Calculated properties

trigonal Hf₂N₂S(011̄1) on top of orthorhombic Ba₂PdF₆(111) / r2SCAN+rVV10 / work of separation: 0.61 J/m² / shortest distance across: 2.01 Å / interface dipole: 1.64 eV
W-terminated W₂B(001) with an Ag(111) overlayer / r2SCAN+rVV10 / work of separation: 3.22 J/m² / work of adhesion (at most twice the metal's surface energy): 2.48 J/m² / contact angle: 0 degrees / spacing: 2.39 Å
inverse perovskite Ti₃InN(111) on top of α-CaF₂(111) / r2SCAN+rVV10 (remark: this method failed a lab check: work of separation) / work of separation: 0.92 J/m²
full-Heusler Co₂FeAl(110) on top of tetragonal AlInP₂(100) [zincblende (110)] / r2SCAN+rVV10 (remark: this method failed a lab check: work of separation) / work of separation: 2.59 J/m²
cubic LaMg₂(100) on top of high-temperature BaGeO₃(001) / r2SCAN+rVV10 (remark: this method failed a lab check: work of separation) / work of separation: 0.90 J/m²
fcc Cu(111) on top of β-Ta₂N(0001) / r2SCAN+rVV10 / work of separation: 4.40 J/m² / shortest distance across: 2.47 Å / contact potential: -0.01 eV
GaSe(0001) [P6₃/mmc] on top of rhombohedral IrF₃(0001) / r2SCAN+rVV10 / work of separation: 0.58 J/m² / shortest distance across: 2.41 Å / interface dipole: -2.43 eV
face-centered cubic Pt(110) on top of monoclinic ZnV₂O₆(001) / r2SCAN+rVV10 (remark: this method failed a lab check: work of separation) / work of separation: 1.30 J/m²
orthorhombic Ba₅Sb₄(100) on top of cubic PbS(100) / r2SCAN+rVV10 / work of separation: 0.69 J/m² / shortest distance across: 2.93 Å / interface dipole: 0.25 eV
orthorhombic RuB₂(100) on top of fcc Cu(111) / r2SCAN+rVV10 / work of separation: 3.43 J/m² / shortest distance across: 2.06 Å / contact potential: 0.25 eV
PbWO₄(001) with a Ni(001) overlayer / r2SCAN+rVV10 (remark: this method failed a lab check: a work of adhesion's change between two substrates) / work of separation: 1.36 J/m² / work of adhesion (at most twice the metal's surface energy): 1.36 J/m² / contact angle: 122 degrees
bilayer of Ta₂PdTe₆ / r2SCAN+rVV10 (remark: this method failed a lab check: work of separation) / work of separation: 0.351 J/m²